Within DFT (r2SCAN), polar orthorhombic (Pca21) Hf0.5Zr0.5O2 with Ge on 6.25% of the cation sites (stress-free, one quasi-random Hf15Zr15Ge2O64 cell, single domain, axis 1 the long one and 3 along the polarization as counted from fluorite) (remark: not checked against measurements) is found to have a piezoelectric stress constant e33 of -1.75 C m⁻², a piezoelectric stress constant e31 of -2.86 C m⁻², a piezoelectric stress constant e32 of -1.84 C m⁻², a piezoelectric stress constant e15 of -0.56 C m⁻² and a piezoelectric stress constant e24 of 0.85 C m⁻².
Sc-substituted wurtzite GaN (8.33% cation-site substitution) ((0001) film at -1% biaxial strain, one quasi-random Ga44Sc4N48 cell, single domain) was studied in DFT-LDA (remark: not checked against measurements), where its piezoelectric stress constant e33 equals 0.85 C m⁻², its piezoelectric stress constant e31 equals -0.57 C m⁻², its piezoelectric stress constant e15 equals -0.37 C m⁻² and its e31,f equals -0.83 C m⁻².
Within DFT-LDA, o-HfO2 (Pca21) with 12.5 cation % Al filled layer by layer into adjacent cation planes stacked along [001] and compensating vacancies at 3.12% of the O positions (stress-free, Hf28Al4O62 cell, single domain, axis 1 the long one and 3 along the polarization as counted from fluorite) (remark: not checked against measurements) is found to have a piezoelectric stress constant e33 of -1.09 C m⁻², a piezoelectric stress constant e31 of -1.40 C m⁻², a piezoelectric stress constant e32 of -1.17 C m⁻², a piezoelectric stress constant e15 of -0.21 C m⁻² and a piezoelectric stress constant e24 of 0.87 C m⁻².
polar orthorhombic (Pca21) HfO2 with uncompensated vacancies on 1.56% of the O sites ((111) film at +2% biaxial strain, Hf32O63 cell, single domain, axis 1 the long one and 3 along the polarization as counted from fluorite) was studied in DFT (PBEsol) (remark: not checked against measurements), where its piezoelectric stress constant e33 equals -1.45 C m⁻², its piezoelectric stress constant e31 equals -2.21 C m⁻², its piezoelectric stress constant e32 equals -1.57 C m⁻², its piezoelectric stress constant e15 equals -0.39 C m⁻² and its piezoelectric stress constant e24 equals 0.68 C m⁻².
In-substituted wurtzite AlN (41.7% cation-site substitution) (stress-free, one quasi-random Al28In20N48 cell, single domain) was studied in r2SCAN+rVV10 (remark: not checked against measurements), where its piezoelectric stress constant e33 equals 1.29 C m⁻², its piezoelectric stress constant e31 equals -0.60 C m⁻², its piezoelectric stress constant e15 equals -0.40 C m⁻² and its e31,f equals -1.02 C m⁻².
Hf-doped wurtzite ZnO with Hf on 2.08% of cation sites and charge-compensating vacancies on 2.08% of cation sites (stress-free, one quasi-random Zn46HfO48 cell, single domain) was studied in DFT (r2SCAN) (remark: not checked against measurements), where its piezoelectric stress constant e33 equals 1.47 C m⁻², its piezoelectric stress constant e31 equals -0.54 C m⁻², its piezoelectric stress constant e15 equals -0.46 C m⁻² and its e31,f equals -1.34 C m⁻².
Ca-Hf co-doped wurtzite AlN with 16.7% Ca and 16.7% Hf on the cation sites ((0001) film at +2% biaxial strain, one quasi-random Al32Ca8Hf8N48 cell, single domain) was studied in DFT (PBEsol) (remark: not checked against measurements), where its piezoelectric stress constant e33 equals 2.41 C m⁻², its piezoelectric stress constant e31 equals -0.59 C m⁻², its piezoelectric stress constant e15 equals -0.19 C m⁻² and its e31,f equals -2.15 C m⁻².
Within hybrid DFT (HSE06), Mg-Ge co-doped wurtzite AlN with 8.33% Mg and 8.33% Ge on the cation sites (stress-free, one quasi-random Al40Mg4Ge4N48 cell, single domain) (remark: not checked against measurements) is found to have a piezoelectric stress constant e33 of 1.47 C m⁻², a piezoelectric stress constant e31 of -0.58 C m⁻², a piezoelectric stress constant e15 of -0.33 C m⁻² and an e31,f of -1.02 C m⁻².
Ca-Si co-doped wurtzite AlN with 16.7% Ca and 16.7% Si on the cation sites ((0001) film at +3% biaxial strain, one quasi-random Al32Ca8Si8N48 cell, single domain) was studied in r2SCAN+rVV10 (remark: not checked against measurements), where its piezoelectric stress constant e33 equals 1.69 C m⁻², its piezoelectric stress constant e31 equals -0.33 C m⁻², its piezoelectric stress constant e15 equals -0.12 C m⁻² and its e31,f equals -0.99 C m⁻².